DFT results

the aqueous equilibrium [TeOF3(OH)2]⁻ ⇌ [TeO2F3(OH)]²⁻ + H⁺ by LC-ωPBE-D3(BJ)/SMD//B3LYP-D4 with no outer waters and a literature proton hydration energy (remark: the same calculation in ωB97M-V/SMD missed its lab check; the method's mean absolute error on like measurements is 4.1 log units) → pKa at 25 °C 10.9
TiSi$_2$ in Fddd, Li diffusing by the vacancy mechanism, replacing silicon, paired with a vacancy on the Si sublattice, a shortest and c longest axis, rich limits from elemental solids or vacancy formation energy falling to zero, secondary compounds ignored by PBEsol on r2SCAN geometries (remark: the same calculation in r2SCAN missed its lab check; diffusion in real samples may be far faster) → activation energy of diffusion with equilibrium vacancies (Ti-rich) 2.54 eV, activation energy of diffusion with equilibrium vacancies (Si-rich) 3.55 eV
Al$_3$Ir in P6$_3$/mmc, Al vacancy (VAl), Al site, Wyckoff 2b by r2SCAN + defect scattering theory (remark: not checked against measurements; the lattice has imaginary phonons in one or more functionals; may not be converged with the cell's size) → residual resistivity in the dilute limit (averaged over directions) 19.9 μΩ cm per at.%, residual resistivity in the dilute limit (along a) 17.8 μΩ cm per at.%, residual resistivity in the dilute limit (along c) 23.9 μΩ cm per at.%
gaseous WHCl3⁻, quartet, anion of: trichlorohydridotungsten by ωB97M-V//ωB97X-D3(BJ) (remark: the doublet is spin-contaminated, so the true gap may differ much) → electronic energy of the doublet relative to the quartet 0.40 eV
C in Fd$\bar{3}$m, Ga in an interstitial position (Ga$_\text{i}$), ground-state configuration along the migration path by GGA-PBEsol (remark: a rival form or path lies close; the same calculation in r2SCAN missed its lab check) → relaxation volume (charge +1, Fermi level at the valence band top) 19.9 Å³, relaxation volume (charge +1, Fermi level at the conduction band bottom) 20.7 Å³
layered hexagonal Al$_{0.67}$Sc$_{0.33}$N alloyed with Ga (16.7% of the cation sublattice), flat layers imposed, epitaxially strained to the (0001) plane of the wurtzite phase at -3% biaxial strain, single Al$_{24}$Sc$_{16}$Ga$_8$N$_{48}$ SQS by r2SCAN+rVV10 → effective coordination number of Al 3.2, mean bond length of Al 1.786 Å, effective coordination number of Sc 3.9, mean bond length of Sc 1.994 Å, effective coordination number of Ga 3.0, mean bond length of Ga 1.808 Å
oxygen interstitial near the heterointerface of an amorphous HfO$_2$ film on amorphous InGaZnO$_4$, 0.5 Å into the amorphous HfO2 from interface 1, bonded to 1 O + 1 Zn at charge +2, bonded to 1 Hf + 1 In + 1 Zn at charge -2 by HISS (remark: one site in one model; the glass itself may hold the carrier; a broken-symmetry spin state; its depth differs with its charge; the same calculation in HSE06 missed its lab check) → transition level above valence band of amorphous InGaZnO4 (+2/+1) 0.87 eV
amorphous Ga-Zn mixed oxide with a molar Ga-to-Zn ratio of 1:2, Zn atom (neighbours O at 1.90, 1.93, 2.05 and 2.24 Å; nearest metal Ga at 3.17 Å; 2.8 Å from the defect) at interstitial H (charge 0; as H on metal; nearest metals Zn at 1.9 Å, Zn at 1.9 Å, Zn at 2.8 Å, Ga at 2.9 Å and Ga at 3.4 Å) by r²SCAN (remark: a learned potential made the glass; the structure isn't a minimum in HSE06; the isotropic part lacks core polarization; this form is never the stable one in HSE06) → isotropic ⁶⁷Zn hyperfine coupling -4.5 MHz, principal ⁶⁷Zn hyperfine value (smallest in size) -4.4 MHz, principal ⁶⁷Zn hyperfine value (middle in size) -4.5 MHz, principal ⁶⁷Zn hyperfine value (largest in size) -4.7 MHz
I atom elimination from POI$_2$ upon gas-phase electron capture to leave the POI⁻ anion by PBE0-D3(BJ)//ωB97X-D3(BJ) (remark: not checked against measurements) → thermochemical threshold energy at 0 K -0.97 eV
wurtzite ZnO containing 33.3 at.% magnesium relative to total cations, (0001) layer biaxially strained by -2%, one Zn$_{32}$Mg$_{16}$O$_{48}$ quasirandom cell, no configurational averaging by GGA-PBEsol (remark: the same calculation in r2SCAN+rVV10 missed its lab check) → optical permittivity perpendicular to c 4.07, optical permittivity along c 4.21
CO adsorbed on Co/Si-terminated CoSi(100) by rev-vdW-DF2 (remark: this method missed its lab check) → adsorption energy (negative if bound) -2.08 eV, formation energy (against CH4(g), H2O(g) and H2(g)) 0.67 eV
amorphous HfO$_2$ with 6.7 OH per 100 Å² of surface, tetrakis(dimethylamido)hafnium adsorbed on a full inhibitor layer of butanethiol (bound by BuSH + OH* → C4H9S* + H2O; 3.3 per nm²), slab cell with a surface area of 1.19 nm² by HSE06-D3(BJ)//r2SCAN+rVV10 (remark: not checked against measurements; one patch of a glass that a learned potential made) → molecular adsorption energy (negative if bound) -0.89 eV
the reaction CHCC(C)CHCHC* → CHCCCHCHC* + C* on Ir(211) by optB88-vdW//rev-vdW-DF2 (remark: not checked against measurements) → reaction energy (each species adsorbed separately) -0.10 eV
coherently strained V on W(110) by GGA-PBEsol (remark: the same calculation in r2SCAN+rVV10 missed its lab check on wetting) → energy per atom to add monolayer 1 from the unstrained bulk metal (negative if it wets) -0.32 eV, energy per atom to add monolayer 2 from the unstrained bulk metal -0.09 eV, energy per atom to add monolayer 3 from the unstrained bulk metal 0.00 eV, change in surface energy from the first monolayer, against the bulk metal -0.72 J/m², energy per atom to bury the first monolayer under the substrate's top layer 0.03 eV
the gas-phase oxidative addition Mo(CH2CHCH2)Cp(CO) + SiH2Cl2 → MoH(CH2CHCH2)(SiHCl2)Cp(CO) by ωB97X-D3(BJ) → Si-H distance (broken bond, in the product) 2.04 Å, Si-H Mayer bond order (broken bond, in the product) 0.17, Mo-Si distance (new bond in the product) 2.42 Å, Mo-Si Mayer bond order (new bond in the product) 0.91, Mo-H distance (new bond in the product) 1.70 Å, Mo-H Mayer bond order (new bond in the product) 0.60
AlAs in F-43m, slip by 1/2[1-10] on (111), in the shuffle set, with 2×10²⁰ free holes per cm³ by LDA on r2SCAN geometries (remark: not checked against measurements) → unstable stacking fault energy (also relaxed sideways) 933 mJ/m²
Hf surface vacancy on CuAl$_2$-structured Hf$_2$Si(110) with Hf termination, topmost atoms moved to the most favorable positions found, as-cut periodicity retained by GGA-PBEsol (remark: the same calculation in r2SCAN missed its lab check on pure metals' adatoms; a lower path may exist; this form of the face wouldn't be stable in equilibrium) → migration barrier (along [1-1-1]) 2.38 eV, activation energy of diffusion, formation plus migration (along [1-1-1], stoichiometric crystal at 300 °C) 3.08 eV, migration barrier (across [1-1-1]) 3.52 eV, activation energy of diffusion, formation plus migration (across [1-1-1], stoichiometric crystal at 300 °C) 4.21 eV
amorphous In-Zn mixed oxide with a molar In-to-Zn ratio of 1:3, O atom (bonded to 2 In and 2 Zn; 2.75 Å from the defect) at an O vacancy holding one H (charge -1; as H on metal; the missing O was bonded to 2 In and 2 Zn; nearest metals Zn at 1.8 Å, In at 2.0 Å, In at 2.3 Å, Zn at 2.4 Å and Zn at 3.3 Å) by r²SCAN (remark: not checked against measurements; a learned potential made the glass; it may ionize in a larger cell; metals trap two of the electrons, and in HSE06 such forms are almost never as stable as charge +1; without the cell's charged background, about 0.2 eV higher per unit of positive charge; with the core hole its sign may differ) → initial-state O 1s binding-energy shift (relative to its element's mean in the defect-free film) 0.06 eV, initial-state O 1s binding-energy shift (relative to the same atom without the defect) -0.08 eV
gas-phase dissociative electron attachment e⁻ + AlMe2(OSiH3) → AlMe2⁻ + SiH3O by ωB97M-V//ωB97X-D3(BJ) (remark: not checked against measurements) → thermochemical threshold energy at 0 K 5.02 eV
amorphous In-Ga mixed oxide with a molar In-to-Ga ratio of 3:1, O atom (bonded to 3 In; 3.04 Å from the defect) at interstitial H (charge +1; as a hydroxyl; nearest metals In at 2.4 Å, Ga at 2.6 Å, In at 2.7 Å, In at 2.9 Å and Ga at 3.2 Å) by r²SCAN (remark: such values missed their lab check; a learned potential made the glass) → quadrupole coupling C_Q of ¹⁷O -3.96 MHz, field-gradient asymmetry η 0.46
α-cristobalite SiO$_2$(101) slab with single (Q3) silanols at a coverage of 4.9 nm⁻², Mo atom (in ClH3MoO3; bonded to 3 O and Cl, and to 2 O of the surface) of the adsorbed product of the step O-MoCl2(OH)2* + H2O → O-MoCl(OH)3* + HCl (earlier: MoCl5 binds at O-H and loses Cl as HCl, then H2O replaces the grafted group's Cl with OH, releasing HCl (twice)), θ = 0.61 nm⁻² by HSE06 ΔSCF on r2SCAN+rVV10 geometries (remark: not checked against measurements; the product may have lower forms; about the mean of a spin-split line; functionals disagree widely; less sure for a transition metal in a compound) → core-level Mo 3d5/2 binding-energy shift (relative to Mo bonded to 6 C in gaseous hexacarbonylmolybdenum) 3.98 eV
low-density a-InGaZnO$_4$ (ρ = 5.24 g/cm³), In atom (bonded to 6 O; 3.98 Å from the defect) at an O vacancy (charge +2; the missing O was bonded to 1 Ga and 2 Zn; nearest metals Zn at 1.9 Å, Zn at 2.0 Å, Ga at 2.2 Å, Zn at 3.3 Å and Ga at 3.5 Å) by HSE06 on r2SCAN geometries (remark: such values missed their lab check, which had only other elements; a learned potential made the glass) → quadrupole coupling C_Q of ¹¹⁵In 200 MHz
magnesium–gallium neutral-atom pair in isolation, head-on impact, CM-frame energies, lowest electronic state obtained by scalar-relativistic LDA (remark: not checked against measurements) → distance of closest approach (at 1000 eV) 0.4499 Å, distance of closest approach (at 3000 eV) 0.2978 Å
p(2×2) asymmetric-dimer structure of clean Si$_{0.5}$Ge$_{0.5}$(100), SiH3Cl adsorbed, 1.22 nm² surface unit cell, gas-phase pressure of 10 Pa by transition-state theory on optB88-vdW//r2SCAN+rVV10 (remark: not checked against measurements; one random arrangement of the alloy) → log10 of the equilibrium fractional coverage by the intact molecule, ignoring reactions (250 °C) -7.0
Cu in Fm$\bar{3}$m, substitutional Al-S pair (both on Cu sites), separated by 5.13 Å in a supercell with 108 lattice sites, nominal site-to-site distance 5.05 Å, 1 host atom adjacent to both by r²SCAN → change in the relaxation volume on pairing -0.1 Å³, largest displacement of a host atom 0.04 Å, Bader charge of Al 1.77 e, shortest Al-Cu distance 2.53 Å, displacement of Al off the lattice site 0.02 Å, Bader charge of S -0.76 e
the reaction Ta(NH)Cl3* → Ta(NH)Cl2* + Cl* on N-terminated ε-TaN(10-11) by r2SCAN+rVV10//rev-vdW-DF2 (remark: this method puts whole depositions too far uphill) → reaction energy (each species adsorbed separately) -1.03 eV
amorphous SiO$_2$ with one OH group per six Si atoms (Si$_{36}$O$_{75}$H$_6$ model), reaction Si-O + H2 → Si-H + H-O of one molecule with one Si-O bond, host alone without the guest molecule, one representative 1.61 Å bond in a 134° Si–O–Si linkage, with 4 O ligands on the Si to be attacked and 2 Si on the leaving O by r2SCAN+rVV10 (remark: the glass is a bond-switching model) → Bader charge of the attacked Si 3.27 e, Bader charge of the leaving O -1.63 e
O adatom on Pd(111) by transition-state theory on r2SCAN+rVV10 with PBEsol's prefactor (remark: this method missed its lab check on barriers; the slab's magnetism may be an artefact) → rate per path of hopping in the easiest direction (25 °C) 6300 s⁻¹, rate per path of hopping in the easiest direction (100 °C) 430000 s⁻¹, rate per path of hopping in the easiest direction (250 °C) 5.4e+07 s⁻¹, rate per path of hopping in the easiest direction (400 °C) 7.9e+08 s⁻¹
gas-phase dissociation SnH3Me → SnH3 + CH3 by CCSD(T)//ωB97X-D3(BJ) (remark: not checked against measurements) → bond dissociation energy at 0 K 2.93 eV
free-standing (001) slab of polar orthorhombic (Pca21) ZrO$_2$ with 8 cation layers, polar axis along c, 2 H$_2$O adsorbed on each surface and 1 H⁺ transferred from the positive to the negative surface per 27 Å² cell by LDA on r2SCAN+rVV10 geometries (remark: not checked against measurements; rough, as the bare film leaves this phase) → energy change from the bare film (per cell, taking up H2O, negative if favorable) -8.161 eV
gas-phase reaction SbMe → Sb + Me by a collision-limit estimate on PBE0-D3(BJ) (remark: not checked against measurements) → log10 of an upper bound on the high-pressure rate constant in s⁻¹ (200 °C) -7.2, log10 of an upper bound on the high-pressure rate constant in s⁻¹ (300 °C) -3.2, log10 of an upper bound on the high-pressure rate constant in s⁻¹ (400 °C) -0.4
aqueous C4H6O4, singlet, protonated at carboxyl O ×2; ligand, in any protonation state: succinate by B3LYP-D4/C-PCM with no outer waters → O-H bond length of the most positive H 0.976 Å, zero-point energy 275.1 kJ/mol